First-principles data

## Co$_3$FeZr$_2$ (R$\bar{3}$m, rhombohedral)
r2SCAN results
ε$_2$ at 0.5 eV excluding the intraband (Drude) term: 62
ε$_2$ at 0.75 eV excluding the intraband (Drude) term: 47
ε$_2$ at 1 eV excluding the intraband (Drude) term: 42
ε$_2$ at 1.25 eV excluding the intraband (Drude) term: 38
ε$_2$ at 1.5 eV excluding the intraband (Drude) term: 39
ε$_2$ at 2 eV excluding the intraband (Drude) term: 28

## CrIn$_2$F$_8$ (C2/m, monoclinic)
r2SCAN+U results
volume per atom: 13.3 Å³/atom

## AlCu (Pmmn, orthorhombic)
r2SCAN results
stiffness matrix element C$_{11}$: 222 GPa
stiffness matrix element C$_{12}$: 81.3 GPa
stiffness matrix element C$_{13}$: 71.1 GPa
stiffness matrix element C$_{22}$: 210 GPa
stiffness matrix element C$_{23}$: 72.4 GPa
stiffness matrix element C$_{33}$: 261 GPa

## CoMnB (Pnma, orthorhombic)
r2SCAN results
N(E$_F$): 0.48 per eV per atom

## Y$_6$C$_2$NTe$_3$ (C2/m, monoclinic)
r2SCAN results
PDOS(E$_F$) of yttrium 4d orbitals per eV per atom of Y: 0.45
PDOS(E$_F$) of carbon 2p orbitals per eV per atom of C: 0.047
PDOS(E$_F$) of nitrogen 2p orbitals per eV per atom of N: 0.031
PDOS(E$_F$) of tellurium 5s orbitals per eV per atom of Te: 0.001
PDOS(E$_F$) of tellurium 5p orbitals per eV per atom of Te: 0.059

## Ti$_5$CsTe$_8$ (C2/m, monoclinic)
r2SCAN+rVV10 results
shortest Ti–Te distance: 2.74 Å
shortest Cs–Te distance: 3.77 Å

## InYBa$_3$S$_6$ (R$\bar{3}$c, rhombohedral)
r2SCAN+rVV10 results
Pugh ratio (K/G): 1.76
longitudinal elastic wave velocity (v$_l$): 4.57 km/s
v$_t$: 2.60 km/s
average sound velocity: 2.89 km/s
characteristic Debye temperature Θ: 288 K
lower limit of lattice thermal conductivity: 0.61 W m⁻¹ K⁻¹

## C$_4$H$_8$CoO$_7$ (P$\bar{1}$, triclinic)
r2SCAN+U+rVV10 results
net magnetization: 0.19 T

## Mn5Rh6In (Immm)
r2SCAN results
principal component of the electric field gradient at the indium site: -1.96 ×10²¹ V/m²
In quadrupolar asymmetry parameter η$_Q$: 0.75
In quadrupolar coupling constant C$_Q$ (absolute value): 36.5 MHz
highest ν$_{NQR}$(In): 5.80 MHz

## Ta$_2$ZrSe$_6$ (C2/m, monoclinic)
r2SCAN+rVV10 results
stiffness matrix element C$_{46}$: 19.0 GPa

## NiBiLaBaO$_6$ (P1, triclinic)
r2SCAN+U results
conduction-band density-of-states effective mass: 0.48 mₑ
effective density of states at the conduction band edge at 300 K: 8.4e+18 cm^-3
energy of the next same-spin conduction band above the lowest conduction band: 1.25 eV
effective hole mass: 1.2 mₑ
hole density-of-states effective mass: 2.4 mₑ
300 K effective density of valence-band states N$_V$: 9.1e+19 cm^-3

## InYLa$_2$ (I4/mmm, tetragonal)
r2SCAN results
principal component of the electric field gradient at the indium site: 5.39 ×10²¹ V/m²
In quadrupolar asymmetry parameter η$_Q$: 0.00
In quadrupolar coupling constant C$_Q$ (absolute value): 101 MHz
highest ν$_{NQR}$(In): 16.8 MHz